* EuF2 (#225): Boltzmann equation in r²SCAN relative coherence contribution to the lattice thermal conductivity at 300 K (BTE, r2SCAN) 2.60 %, mean ratio of phonon line width to phonon frequency at 300 K (DFT-BTE, r2SCAN) 3.37 %
* MgCaBaAs2 (#36): Boltzmann equation in r²SCAN+rVV10 relative coherence contribution to the lattice thermal conductivity at 300 K (BTE, r2SCAN) 3.80 %, highest-to-lowest directional ratio of lattice thermal conductivity κ_l at 300 K obtained by solving the BTE with r2SCAN force constants 1.57, smallest principal value of the lattice thermal conductivity tensor at 300 K from the Boltzmann transport equation with r²SCAN 1.86 W m⁻¹ K⁻¹, mean ratio of phonon line width to phonon frequency at 300 K (DFT-BTE, r2SCAN) 1.47 %, direction-averaged lattice thermal conductivity κ_L at 300 K from dispersion-corrected r2SCAN 2.28 W m⁻¹ K⁻¹
* wurtz-stannite GaCd2AgS4: Boltzmann equation in r²SCAN+rVV10 relative coherence contribution to the lattice thermal conductivity at 300 K (BTE, r2SCAN) 6.03 %, κ_lat anisotropy (most conductive over least conductive direction) at T = 300 K in r2SCAN with a dispersion correction 1.17, lowest directional κ_L at 300 K (r2SCAN+vdW) 1.62 W m⁻¹ K⁻¹, mean phonon Γ/ω (r2SCAN+vdW, 300 K) 2.2 %, average lattice thermal conductivity at 300 K from the Boltzmann transport equation with r2SCAN 1.77 W m⁻¹ K⁻¹
* Al2Mg2S5 (#164): Boltzmann equation in r²SCAN+rVV10 relative coherence contribution to the lattice thermal conductivity at 300 K (BTE, r2SCAN) 1.69 %, mean ratio of phonon line width to phonon frequency at 300 K (DFT-BTE, r2SCAN) 1.26 %
* BeCu2GeTe4 (#82): Boltzmann equation in r²SCAN+rVV10 relative coherence contribution to the lattice thermal conductivity at 300 K (BTE, r2SCAN) 0.47 %, highest-to-lowest directional ratio of lattice thermal conductivity κ_l at 300 K obtained by solving the BTE with r2SCAN force constants 1.09, smallest principal value of the lattice thermal conductivity tensor at 300 K from the Boltzmann transport equation with r²SCAN 11.86 W m⁻¹ K⁻¹, mean ratio of phonon line width to phonon frequency at 300 K (DFT-BTE, r2SCAN) 0.97 %, average lattice thermal conductivity at 300 K from the Boltzmann transport equation with r2SCAN 12.57 W m⁻¹ K⁻¹
* GaPr3Te2 (#70): Boltzmann equation in r²SCAN+rVV10 relative coherence contribution to the lattice thermal conductivity at 300 K (BTE, r2SCAN) 6.00 %, mean ratio of phonon line width to phonon frequency at 300 K (DFT-BTE, r2SCAN) 0.50 %
* In2CdS4 (#227): Boltzmann equation in r²SCAN+rVV10 relative coherence contribution to the lattice thermal conductivity at 300 K (BTE, r2SCAN) 6.82 %, highest-to-lowest directional ratio of lattice thermal conductivity κ_l at 300 K obtained by solving the BTE with r2SCAN force constants 1.00, smallest principal value of the lattice thermal conductivity tensor at 300 K from the Boltzmann transport equation with r²SCAN 6.16 W m⁻¹ K⁻¹, mean ratio of phonon line width to phonon frequency at 300 K (DFT-BTE, r2SCAN) 2.24 %, average lattice thermal conductivity at 300 K from the Boltzmann transport equation with r2SCAN 6.16 W m⁻¹ K⁻¹
* Ga4As3P (P-43m): Boltzmann equation in r²SCAN+rVV10 relative coherence contribution to the lattice thermal conductivity at 300 K (BTE, r2SCAN) 1.00 %, highest-to-lowest directional ratio of lattice thermal conductivity κ_l at 300 K obtained by solving the BTE with r2SCAN force constants 1.00, smallest principal value of the lattice thermal conductivity tensor at 300 K from the Boltzmann transport equation with r²SCAN 39.45 W m⁻¹ K⁻¹, mean ratio of phonon line width to phonon frequency at 300 K (DFT-BTE, r2SCAN) 0.60 %, direction-averaged lattice thermal conductivity κ_L at 300 K from dispersion-corrected r2SCAN 39.45 W m⁻¹ K⁻¹
* InO (#139): Boltzmann equation in r²SCAN+rVV10 relative coherence contribution to the lattice thermal conductivity at 300 K (BTE, r2SCAN) 0.85 %, highest-to-lowest directional ratio of lattice thermal conductivity κ_l at 300 K obtained by solving the BTE with r2SCAN force constants 1.26, smallest principal value of the lattice thermal conductivity tensor at 300 K from the Boltzmann transport equation with r²SCAN 20.66 W m⁻¹ K⁻¹, mean ratio of phonon line width to phonon frequency at 300 K (DFT-BTE, r2SCAN) 1.71 %, direction-averaged lattice thermal conductivity κ_L at 300 K from dispersion-corrected r2SCAN 24.3 W m⁻¹ K⁻¹
* YWN2 (Pnma): Boltzmann equation in r²SCAN relative coherence contribution to the lattice thermal conductivity at 300 K (BTE, r2SCAN) 0.83 %, mean ratio of phonon line width to phonon frequency at 300 K (DFT-BTE, r2SCAN) 0.50 %
* rock-salt SrPo: Boltzmann equation in r²SCAN relative coherence contribution to the lattice thermal conductivity at 300 K (BTE, r2SCAN) 0.58 %, highest-to-lowest directional ratio of lattice thermal conductivity κ_l at 300 K obtained by solving the BTE with r2SCAN force constants 1.00, smallest principal value of the lattice thermal conductivity tensor at 300 K from the Boltzmann transport equation with r²SCAN 6.28 W m⁻¹ K⁻¹, average frequency-normalised phonon broadening at 300 K at the r2SCAN level 1.2 %, average lattice thermal conductivity at 300 K from the Boltzmann transport equation with r2SCAN 6.28 W m⁻¹ K⁻¹
* ZnMg2P2 (#156): Boltzmann equation in r²SCAN+rVV10 relative coherence contribution to the lattice thermal conductivity at 300 K (BTE, r2SCAN) 10.53 %, highest-to-lowest directional ratio of lattice thermal conductivity κ_l at 300 K obtained by solving the BTE with r2SCAN force constants 1.65, smallest principal value of the lattice thermal conductivity tensor at 300 K from the Boltzmann transport equation with r²SCAN 1.53 W m⁻¹ K⁻¹, mean ratio of phonon line width to phonon frequency at 300 K (DFT-BTE, r2SCAN) 4.42 %, direction-averaged lattice thermal conductivity κ_L at 300 K from dispersion-corrected r2SCAN 2.19 W m⁻¹ K⁻¹
* ferroelectric LiTaO3 (R3c): Boltzmann equation in r²SCAN relative coherence contribution to the lattice thermal conductivity at 300 K (BTE, r2SCAN) 6.28 %, maximum-to-minimum directional phonon thermal conductivity ratio at 300 K from the r²SCAN functional 1.4, minimum over directions of the r2SCAN lattice thermal conductivity (LTC) at 300 K 5.92 W m⁻¹ K⁻¹, average frequency-normalised phonon broadening at 300 K at the r2SCAN level 2.6 %, average lattice thermal conductivity at 300 K from the Boltzmann transport equation with r2SCAN 6.71 W m⁻¹ K⁻¹ [experimental value: thermal conductivity = 4.4 W/(m K) (trigonal)]
* BaSiTeO6 (#149): Boltzmann equation in r²SCAN relative coherence contribution to the lattice thermal conductivity at 300 K (BTE, r2SCAN) 1.90 %, highest-to-lowest directional ratio of lattice thermal conductivity κ_l at 300 K obtained by solving the BTE with r2SCAN force constants 2.12, smallest principal value of the lattice thermal conductivity tensor at 300 K from the Boltzmann transport equation with r²SCAN 4.97 W m⁻¹ K⁻¹, mean ratio of phonon line width to phonon frequency at 300 K (DFT-BTE, r2SCAN) 1.02 %, average lattice thermal conductivity at 300 K from the Boltzmann transport equation with r2SCAN 8.68 W m⁻¹ K⁻¹, isotropically averaged lattice contribution to the thermal conductivity for a crystallite size of 20 nm at 300 K (DFT, r2SCAN) 3.73 W m⁻¹ K⁻¹
* Ca2Ga2SeS4 (P-3m1): Boltzmann equation in r²SCAN+rVV10 relative coherence contribution to the lattice thermal conductivity at 300 K (BTE, r2SCAN) 2.07 %, highest-to-lowest directional ratio of lattice thermal conductivity κ_l at 300 K obtained by solving the BTE with r2SCAN force constants 6.44, smallest principal value of the lattice thermal conductivity tensor at 300 K from the Boltzmann transport equation with r²SCAN 1.65 W m⁻¹ K⁻¹, mean ratio of phonon line width to phonon frequency at 300 K (DFT-BTE, r2SCAN) 1.37 %, direction-averaged lattice thermal conductivity κ_L at 300 K from dispersion-corrected r2SCAN 7.64 W m⁻¹ K⁻¹
* Ga2Ca5Sb6 (#55): Boltzmann equation in r²SCAN+rVV10 relative coherence contribution to the lattice thermal conductivity at 300 K (BTE, r2SCAN) 11.39 %, highest-to-lowest directional ratio of lattice thermal conductivity κ_l at 300 K obtained by solving the BTE with r2SCAN force constants 2.00, smallest principal value of the lattice thermal conductivity tensor at 300 K from the Boltzmann transport equation with r²SCAN 1.26 W m⁻¹ K⁻¹, mean ratio of phonon line width to phonon frequency at 300 K (DFT-BTE, r2SCAN) 1.99 %, direction-averaged lattice thermal conductivity κ_L at 300 K from dispersion-corrected r2SCAN 1.69 W m⁻¹ K⁻¹